First-principles data

formula, space group, system, method, result, experiment
Ca₄H₆BrCl, C2/m, -, r2SCAN, unit-cell parameter a 15.01 Å; b-axis lattice constant 3.864 Å; unit-cell parameter c 6.708 Å; mass per unit volume 2.687 g/cm^3; mean nearest-neighbour (NN) spacing 2.405 Å; lattice parameter β (conventional cell) 116.5 °, -
InGa5Bi6, P3m1, at 8 GPa, r2SCAN, unit-cell parameter a 4.342 Å; unit-cell parameter c 21.18 Å; mass per unit volume 8.246 g/cm^3; mean nearest-neighbour (NN) spacing 2.639 Å; shortest bond length from Bi to its first coordination sphere 2.619 Å; maximum first-shell Bi–neighbour separation r_max 2.775 Å, -
AlN (aluminium nitride), P4₂/mnm, biaxially strained by -2% in the (110) plane, r2SCAN, unit-cell parameter a 5.261 Å; unit-cell parameter c 3.036 Å; mass per unit volume 3.241 g/cm^3; mean nearest-neighbour (NN) spacing 1.840 Å; shortest bond length from N to its first coordination sphere 1.832 Å; maximum first-shell N–neighbour separation r_max 1.897 Å, "unstrained AlN (hexagonal, P63mc): density 3.26 g/cm³ (theoretical)"
ZnCuAs, P6₃mc, biaxially strained by +1.6% in the (11-20) plane, r2SCAN, unit-cell parameter a 4.181 Å; unit-cell parameter c 7.266 Å; mass per unit volume 6.245 g/cm^3; mean nearest-neighbour (NN) spacing 2.426 Å; shortest bond length from As to its first coordination sphere 2.414 Å; maximum first-shell As–neighbour separation r_max 2.742 Å, -